Task: estimate the r2SCAN result for a neutral germanium-on-palladium antisite defect (site 2 of 4) in zirconium palladium germanide (Zr$_{2}$Pd$_{9}$Ge) (space group P4/mmm, no. 123) (pure-element reservoirs, 24-atom supercell).
Answer: formation enthalpy 1.8 eV

Q: What does LDA give for a neutral Ga vacancy (next to 3 As and 1 Sb) in In4Ga3As6Sb (space group R3m) (42-atom cell, from the pure elements) (remark: doubtful: it includes the strain energy of another functional's geometry)?
A: The formation enthalpy is 3.1 eV.

Task: estimate the PET-OMat-S (machine-learned potential) result for a neutral sulfur monovacancy (site 6 of 7) in NbS$_{7}$SeW$_{3}$ (space group Cm, no. 8) (pure-element reservoirs, 24-atom supercell) (remark: doubtful: it includes the strain energy of another functional's geometry).
Answer: formation enthalpy 2.9 eV

Task: estimate the HSE06 result for neutral interstitial hydrogen in lanthanum ruthenium germanide (LaRuGe) (space group P4/nmm, no. 129) (pure-element reservoirs, 24-atom supercell) (remark: doubtful: it includes the strain energy of another functional's geometry).
Answer: formation enthalpy -0.6 eV

Task: estimate the N12 result for a neutral silicon monovacancy (site 1 of 3) in yttrium nickel aluminum silicide (Y$_{2}$Ni$_{3}$AlSi$_{4}$) (space group P$\bar{4}$m2, no. 115) (pure-element reservoirs, 30-atom supercell) (remark: doubtful: it includes the strain energy of another functional's geometry).
Answer: formation enthalpy 2.9 eV

Task: estimate the PBEsol result for a neutral copper-on-nickel antisite defect in nickel copper silicide (NiCu$_{2}$Si) (space group I$\bar{4}$m2, no. 119) (pure-element reservoirs, 32-atom supercell).
Answer: formation enthalpy 0.6 eV

Q: What does MACE-MPA-0 (machine-learned potential) give for a neutral platinum monovacancy in intermetallic NbPt (space group P4/mmm, no. 123) (supercell size: 32 atoms, chemical potential limit: Nb-rich)?
A: The formation enthalpy is 2.0 eV.

Q: What does LDA give for a neutral native fluorine interstitial in cesium hexafluoroiridate(IV) (space group Fm$\bar{3}$m, no. 225) (pure-element reservoirs, 36-atom supercell) (remark: doubtful: it includes the strain energy of another functional's geometry)?
A: The formation enthalpy is -0.6 eV.

Q: What does PBEsol give for a neutral Te vacancy (site 1 of 4) in BeZnTe2 (space group Cm) (32-atom cell, from the pure elements)?
A: The formation enthalpy is 3.3 eV.

Task: estimate the r2SCAN result for a neutral copper-on-zirconium antisite defect in intermetallic Zr$_{3}$Co$_{2}$Cu$_{3}$ (space group P31m, no. 157) (pure-element reservoirs, 24-atom supercell).
Answer: formation enthalpy 1.7 eV

Task: estimate the r2SCAN result for a neutral bismuth-on-tin antisite defect in intermetallic AuSnBi (space group F$\bar{4}$3m, no. 216) (pure-element reservoirs, 24-atom supercell).
Answer: formation enthalpy 0.0 eV

Task: estimate the PBEsol result for a neutral ruthenium-on-hafnium antisite defect (site 2 of 3) in intermetallic Hf$_{5}$ZrRu$_{6}$ (space group Cmmm, no. 65) (pure-element reservoirs, 36-atom supercell).
Answer: formation enthalpy 3.1 eV

Q: What does PBEsol give for a neutral palladium-on-rhodium antisite defect (site 2 of 3) in intermetallic Y$_{6}$Rh$_{5}$Pd (space group Cmmm, no. 65) (pure-element reservoirs, 36-atom supercell)?
A: The formation enthalpy is -0.1 eV.

Task: estimate the r²SCAN+D3(BJ)-ATM result for a neutral tantalum monovacancy (site 3 of 3) in CN$_{3}$Nb$_{2}$Ta$_{6}$ (space group P2/m, no. 10) (pure-element reservoirs, 24-atom supercell).
Answer: formation enthalpy 2.7 eV

Task: estimate the PET-MAD-S 1.6 (machine-learned potential) result for a neutral aluminum monovacancy (5-fold site) in ordered LaPt$_{2}$Ga$_{0.5}$Al$_{1.5}$ (space group P$\bar{4}$m2, no. 115) (pure-element reservoirs, 40-atom supercell).
Answer: formation enthalpy 2.3 eV

Task: estimate the PBEsol result for a neutral platinum monovacancy (site 1 of 2) in ordered BaPt$_{3}$Sn$_{0.5}$Ge$_{0.5}$ (space group C2/m, no. 12) (pure-element reservoirs, 30-atom supercell).
Answer: formation enthalpy 0.7 eV

Q: What does HSE06 give for a neutral manganese monovacancy in a sheet of GeI$_{6}$Mn$_{2}$ (pure-element reservoirs, 36-atom supercell) (remark: not the ground state; doubtful: it includes the strain energy of another functional's geometry)?
A: The formation enthalpy is 3.9 eV.

Task: estimate the PBEsol result for a neutral yttrium-on-gallium antisite defect (site 2 of 2) in yttrium scandium gallium nitride (YSc$_{2}$GaN$_{4}$) (space group R3m, no. 160) (pure-element reservoirs, 48-atom supercell).
Answer: formation enthalpy -2.7 eV

Q: What does PET-OMAD-S (machine-learned potential) give for a neutral native calcium interstitial in calcium titanium rhodium arsenide (Ca$_{2}$TiRh$_{4}$As$_{3}$) (space group P$\bar{4}$m2, no. 115) (pure-element reservoirs, 30-atom supercell)?
A: The formation enthalpy is 3.0 eV.

Task: estimate the SevenNet-0 (machine-learned potential) result for a neutral molybdenum monovacancy (next to 3 S and 3 Se) in ordered MoS$_{0.5}$SeTe$_{0.5}$ (space group P3m1, no. 156) (pure-element reservoirs, 24-atom supercell) (remark: doubtful: it includes the strain energy of another functional's geometry).
Answer: formation enthalpy 4.2 eV

Q: What does MS2 give for a neutral germanium monovacancy (site 7 of 7) in CGe$_{7}$ (space group Imm2, no. 44) (supercell size: 32 atoms, chemical potential limit: Ge-rich) (remark: doubtful: it includes the strain energy of another functional's geometry)?
A: The formation enthalpy is 1.2 eV.

Q: What does r2SCAN give for the neutral point defect Cu_Rh (4-fold site) in Sc2Rh5CuB2 (space group P4/mbm, no. 127) (40-atom cell, μ_i = μ_i(pure element))?
A: The formation enthalpy is 1.2 eV.

Q: What does PBEsol give for a neutral zirconium monovacancy (12-fold site) in intermetallic Zr$_{6}$GaBi$_{2}$ (space group P$\bar{6}$2m, no. 189) (pure-element reservoirs, 27-atom supercell)?
A: The formation enthalpy is 2.4 eV.

Task: estimate the r²SCAN+rVV10 result for a neutral nickel-on-cobalt antisite defect in cobalt nickel oxide (Co$_{3}$NiO$_{8}$) (space group R$\bar{3}$m, no. 166) (pure-element reservoirs, 24-atom supercell) (remark: doubtful: the cells may differ in a second way, such as a distortion that only some of them made, so their differences needn't come from the stated change).
Answer: formation enthalpy 0.1 eV

Task: estimate the MACE-MPA-0 (machine-learned potential) result for a neutral S vacancy (site 2 of 2) in Y8C3NS4 (space group R-3m) (32-atom cell, from the pure elements).
Answer: formation enthalpy 4.2 eV

Q: What does mBEEF give for a neutral cobalt-on-silver antisite defect in intermetallic CoAgAl$_{2}$ (space group Fm$\bar{3}$m, no. 225) (pure-element reservoirs, 32-atom supercell) (remark: doubtful: it includes the strain energy of another functional's geometry)?
A: The formation enthalpy is -1.4 eV.

Task: estimate the r2SCAN result for a neutral germanium monovacancy (site 6 of 11) in ordered Sn$_{0.25}$Ge$_{0.6875}$Si$_{0.0625}$ (space group P3m1, no. 156) (pure-element reservoirs, 48-atom supercell).
Answer: formation enthalpy 2.7 eV

Q: What does optB88-vdW give for a neutral palladium-on-tellurium antisite defect (site 1 of 2) in strontium palladium telluride (SrPdTe) (space group P$\bar{6}$m2, no. 187) (pure-element reservoirs, 36-atom supercell) (remark: doubtful: it includes the strain energy of another functional's geometry)?
A: The formation enthalpy is 2.0 eV.

Task: estimate the PBEsol result for a neutral gallium monovacancy in gallium aluminum phosphide (GaAl$_{5}$P$_{6}$) (space group R3, no. 146) (pure-element reservoirs, 48-atom supercell).
Answer: formation enthalpy 4.8 eV

Task: estimate the r²SCAN-L result for a neutral hafnium monovacancy (site 2 of 3) in CHf$_{3}$N$_{2}$Nb (space group Imm2, no. 44) (pure-element reservoirs, 35-atom supercell) (remark: doubtful: it includes the strain energy of another functional's geometry).
Answer: formation enthalpy 2.7 eV

Q: What does BEEF-vdW give for a neutral tin monovacancy (site 1 of 6) in ordered Sn$_{0.375}$Ge$_{0.5625}$Si$_{0.0625}$ (space group Cm, no. 8) (pure-element reservoirs, 32-atom supercell) (remark: doubtful: it includes the strain energy of another functional's geometry)?
A: The formation enthalpy is 0.1 eV.

Q: What does r2SCAN give for a neutral lanthanum-on-silver antisite defect in intermetallic LaAgIn$_{5}$ (space group P4/mmm, no. 123) (pure-element reservoirs, 28-atom supercell)?
A: The formation enthalpy is 1.7 eV.